According to harmonic transition-state theory on RPBE//rev-vdW-DF2, the reaction CH3NH2* → CH2NH2* + H* on Al-terminated Al3Ta(110) has a log10 of the forward rate constant in s⁻¹ at 200 °C of -4.5, a log10 of the forward rate constant in s⁻¹ at 300 °C of -1.6, a log10 of the forward rate constant in s⁻¹ at 400 °C of 0.5 and a log10 γ at 300 °C, γ = reaction probability per gas-surface collision of -13.4.

According to harmonic transition-state theory on RPBE//rev-vdW-DF2, the reaction MoO(OH)* → MoO* + OH* on Mo/Si-terminated tetragonal MoSi2(110) has a log10 of the forward rate constant in s⁻¹ at 200 °C of -5.5, a log10 of the forward rate constant in s⁻¹ at 300 °C of -2.3, a log10 of the forward rate constant in s⁻¹ at 400 °C of -0.1 and a log10 of the reverse rate constant in s⁻¹ at 300 °C, per site at unit coverages of 8.9.

At the harmonic transition-state theory on optB88-vdW//rev-vdW-DF2 level, the dissociation of adsorbed CHCCHCO into adsorbed CCCHCO and H on Co(0001) (remark: the same calculation in rev-vdW-DF2 missed its lab check on barriers) shows a log10 of the forward rate constant in s⁻¹ at 200 °C of 3.5, a log10 of the forward rate constant in s⁻¹ at 300 °C of 5.3, a log10 of the forward rate constant in s⁻¹ at 400 °C of 6.5, a log10 of the reverse rate constant in s⁻¹ at 300 °C, per site at unit coverages of 7.5 and a log10 γ at 300 °C, γ = reaction probability per gas-surface collision of 0.0.

According to harmonic transition-state theory on RPBE//rev-vdW-DF2, the reaction Co(iPr-amd)* → Co* + iPr-amd* on Al/Co-terminated CoAl(110) (iPr-amd: N,N'-diisopropylacetamidinate) (remark: the program warned about an electronic state) has a log10 of the forward rate constant in s⁻¹ at 200 °C of 8.0, a log10 of the forward rate constant in s⁻¹ at 300 °C of 8.8 and a log10 of the forward rate constant in s⁻¹ at 400 °C of 9.4.

At the harmonic transition-state theory on optB88-vdW//rev-vdW-DF2 level, the reaction Mo((CH3)3CN)2(CH3NCH2)(N(CH3)2)* → Mo((CH3)3CN)2(N(CH3)2)* + CH3NCH2* on Si-terminated Mo3Si(110) (remark: the same calculation in rev-vdW-DF2 missed its lab check on barriers; the barrier may be too low, as DFT didn't follow the whole path) shows a log10 of the forward rate constant in s⁻¹ at 200 °C of 9.4, a log10 of the forward rate constant in s⁻¹ at 300 °C of 10.0, a log10 of the forward rate constant in s⁻¹ at 400 °C of 10.5 and a log10 of the reverse rate constant in s⁻¹ at 300 °C, per site at unit coverages of 3.8.

According to harmonic transition-state theory on optB88-vdW//rev-vdW-DF2, the dissociation of adsorbed CCHCHCHCH(C)O into adsorbed CCHCCHCH(C)O and H on Ru(10-15) (remark: the same calculation in rev-vdW-DF2 missed its lab check on barriers) has a log10 of the forward rate constant in s⁻¹ at 200 °C of 0.2, a log10 of the forward rate constant in s⁻¹ at 300 °C of 2.6, a log10 of the forward rate constant in s⁻¹ at 400 °C of 4.2 and a log10 of the reverse rate constant in s⁻¹ at 300 °C, per site at unit coverages of 5.5.

At the harmonic transition-state theory on optB88-vdW//rev-vdW-DF2 level, the dissociation of adsorbed BF3 into adsorbed BF2 and F on Ir(111) (remark: the same calculation in rev-vdW-DF2 missed its lab check on barriers) shows a log10 of the forward rate constant in s⁻¹ at 200 °C of 2.8, a log10 of the forward rate constant in s⁻¹ at 300 °C of 4.3, a log10 of the forward rate constant in s⁻¹ at 400 °C of 5.3, a log10 of the reverse rate constant in s⁻¹ at 300 °C, per site at unit coverages of 12.1 and a log10 γ at 300 °C, γ = reaction probability per gas-surface collision of -8.1.

At the harmonic transition-state theory on RPBE//rev-vdW-DF2 level, Ni–ligand bond scission in Ni(CH3CH(CH3)NCHCNCH(CH3)CH3)* forming Ni* and CH3CH(CH3)NCHCNCH(CH3)CH3* on NiSi2(111) with Si termination (remark: no saddle, as the path falls straight to the products) shows a log10 of the forward rate constant in s⁻¹ at 200 °C of 3.5, a log10 of the forward rate constant in s⁻¹ at 300 °C of 5.0, a log10 of the forward rate constant in s⁻¹ at 400 °C of 6.1 and a log10 of the reverse rate constant in s⁻¹ at 300 °C, per site at unit coverages of 5.3.